Computed values

compound, space group, case, method, remark, result
Ba2 I1 O4 P1(0 1 0) slab, "Pbcm, orthorhombic", -, band alignment in G0W0 (on r2SCAN's bands), -, "IP (G0W0, most stable surface) 7.72 eV; G0W0 electron affinity of the most stable surface 1.20 eV"
BaCN2, I4/mcm, (112) surface, band alignment in G0W0 (on r2SCAN's bands), -, "IP (G0W0, most stable surface) 5.32 eV; electron affinity χ at the G_0W_0 level 0.63 eV"
Al1 B6 Ba6 Bi1 O18(3-2-12) slab, "R-3, rhombohedral", -, band alignment in G0W0 (on r2SCAN's bands), about 0.6 eV less on a face of like energy, "IP (G0W0, most stable surface) 6.78 eV; G0W0 electron affinity of the most stable surface 0.41 eV"
LiZn8GaSe2S8, P2/m, (001) surface, band alignment in G0W0 (on r2SCAN's bands), -, "IP (G0W0, most stable surface) 7.32 eV; electron affinity χ at the G_0W_0 level 4.33 eV"
Cs6 F8 Si1 Te1(1 1 0) slab, "Fm-3m, cubic", -, band alignment in G0W0 (on r2SCAN's bands), the crystal distorts in a learned potential, "IP (G0W0, most stable surface) 3.43 eV; electron affinity χ at the G_0W_0 level -1.46 eV"
Ba2 Be1 N2 O2 Si1(1 0 0) slab, "C2/m, monoclinic", -, band alignment in G0W0 (on r2SCAN's bands), -, "IP (G0W0, most stable surface) 2.51 eV; electron affinity χ at the G_0W_0 level -2.15 eV"
B1 Cs1 H4(1 0 0) slab, "F-43m, cubic", -, band alignment in G0W0 (on r2SCAN's bands), -, "IP (G0W0, most stable surface) 9.13 eV; G0W0 electron affinity of the most stable surface 0.16 eV"
Ge3 Se14 Sm6(10-10) slab, "P3, trigonal", -, band alignment in G0W0 (on r2SCAN's bands), 4f levels left out, "IP (G0W0, most stable surface) 5.58 eV; electron affinity χ at the G_0W_0 level 3.64 eV"
Al1 Ca1 N3 Si1(0 1 0) slab, "Cc, monoclinic", -, "G₀W₀@r2SCAN, with the vacuum from r2SCAN", -, "IP (G0W0, most stable surface) 6.19 eV; G0W0 electron affinity of the most stable surface 0.57 eV"
Ba4 Be3 N2 O6 Si1(1 0 0) slab, "C2/m, monoclinic", -, band alignment in G0W0 (on r2SCAN's bands), -, "IP (G0W0, most stable surface) 2.43 eV; electron affinity χ at the G_0W_0 level -2.08 eV"
Al4 B6 O15(0 0 1) slab, "P2_1, monoclinic", -, band alignment in G0W0 (on r2SCAN's bands), -, "IP (G0W0, most stable surface) 11.21 eV; G0W0 electron affinity of the most stable surface 2.70 eV"
SrTh2(CN2)2N2, R-3m, (01-15) surface, "G₀W₀@r2SCAN, with the vacuum from r2SCAN", -, "IP (G0W0, most stable surface) 4.45 eV; electron affinity χ at the G_0W_0 level 1.39 eV"